- structurally amorphous Ni₅₄Al₃₆N₁₀, melt-quenched, begun with parallel moments: LDA on PBEsol geometries (remark: a learned potential made the glass) mean magnitude of the local magnetic moments 0.00 μB, maximum atomic magnetic moment magnitude 0.00 μB